Crystal	Space group	System	Method	ΔE vs. the undeformed cell [meV per atom]	Axial stress under uniaxial loading (tensile positive) [GPa]
ZrW2	Fd-3m	+1.2% uniaxial strain along [111]	PET-MAD-S 1.6 (machine-learned potential)	2.312	3.264
TaO2F	P4/mmm, No. 123	ε = +1.5% along [110], all other strain components zero	PET-OMAD-S (machine-learned potential)	3.777	5.344